DFT results

With r2SCAN+rVV10, we obtain for Ca2Sb in P4/nmm a nearest-neighbour bond length d(Ca–Sb) of 3.18 angstrom.

Calculations on C2H3Cl3 in Pnma with r2SCAN+rVV10 yield a pressure coefficient of the band gap dE_g/dP of -172 meV/GPa, a calculated change in band gap per unit volumetric strain of 1.50 eV, a calculated direct band gap deformation potential ∂Eg,dir/∂ln V of 1.49 eV and a B of 8.7 GPa.

With r2SCAN+rVV10, we obtain for Cs2PaOCl5 in I4mm a ρ_calc of 4.07 g/cm3.

With r2SCAN, we obtain for SrAu2Al in Pnma a Fermi-level density of states g(EF) in the presence of SOC of 0.38 per eV per atom.